Q: What does rVV10 give for neutral I_{i} in hexagonal RuI3 [P6_3/mcm, hexagonal] (24-atom cell) (remark: doubtful: the cells may differ in a second way, such as a distortion that only some of them made, so their differences needn't come from the stated change)?
A: The density of states N(E) averaged over approximately EF ± 0.4 eV is 0.633 states/eV per atom.

Q: What does DFT (LDA) give for neutral V_{Te} (next to 3 Hg and 1 Zn) in trigonal HgZn3STe3 [P3m1, trigonal] (32-atom cell, from the pure elements) (remark: doubtful: it includes the strain energy of another functional's geometry)?
A: The E_form is 1.69 eV.

Task: estimate the DFT-r2SCAN result for neutral V_{Mn} (site 1 of 2) in rhombohedral Mn2CrGeS6 [R3, rhombohedral] (30-atom cell, from the pure elements).
Answer: E_form 2.72 eV

Q: What does DFT-r2SCAN give for Cr_{Mn} in monoclinic SrMn2F6 [C2/m, monoclinic] (1 in 8) (remark: not the ground state)?
A: The net spin magnetic moment per cell is 39 Bohr magnetons and the maximum local spin moment is 4.380 Bohr magnetons.

Task: estimate the r²SCAN+SOC result for hexagonal Ti3Nb3Ge2Si (10-10) [P-62m, hexagonal] (17.7 Å film).
Answer: density of states N(E) averaged over approximately EF ± 0.2 eV 0.582 states/eV per atom

Q: What does DFT (LDA) give for a neutral Ti vacancy in Ti2Ru3IrAl2 [P4/mmm] (32-atom cell)?
A: The density of states N(E) averaged over approximately EF ± 0.4 eV is 0.564 states/eV per atom.

Task: estimate the DFT-r2SCAN result for orthorhombic LaCuO3 (010) [Ama2, orthorhombic] (12.7 Å film).
Answer: calculated electronic band gap 0.86 eV

Q: What does DFT-r2SCAN give for the (001) surface of Cs3H2F [Immm] (6.5 Å film)?
A: The surface energy is 0.25 J/m².

Q: What does SevenNet-l3i5 (machine-learned potential) give for orthorhombic Rb4I3BrF4 [Amm2, orthorhombic]?
A: The atomic volume is 30.7 Å^3/atom.

Task: estimate the mBEEF result for neutral Pd_{Ga} in trigonal ScPd2AgGa2 [P-3m1, trigonal] (36-atom cell).
Answer: density of states N(E) averaged over approximately EF ± 0.4 eV 0.403 states/eV per atom

Q: What does EAM (force field) give for orthorhombic FeCo5Al6 (010) [Cmmm, orthorhombic] (6.0 Å film)?
A: The surface energy is 1.38 J/m².

Task: estimate the DFT-r2SCAN result for tetragonal CaMgBi (100) [I4/mmm, tetragonal] (4.5 Å film).
Answer: CBM depth below vacuum 3.23 eV

Q: What does GAM give for Al_{Zn} (site 1 of 4) in orthorhombic Zn6SeTe5 [Pmm2, orthorhombic] (1 in 12) (remark: doubtful: it includes the strain energy of another functional's geometry)?
A: The substitution energy E_sub is 1.87 eV.

Task: estimate the vdW-DF result for tetragonal TiBi4 (100) [P4/mcc, tetragonal] (13.9 Å film) (remark: doubtful: it includes the strain energy of another functional's geometry).
Answer: surface energy 0.22 J/m²

Q: What does PET-MAD-S 1.6 (machine-learned potential) give for neutral Hg_{Cd} in rhombohedral CdHgSeTe [R3m, rhombohedral] (28-atom cell, from the pure elements)?
A: The E_form is 0.81 eV.

Q: What does DFT-r2SCAN give for rhombohedral Ta5Mo2 [R-3m, rhombohedral]?
A: The a-axis lattice constant is 4.625 Å and the c-axis lattice parameter is 19.56 Å.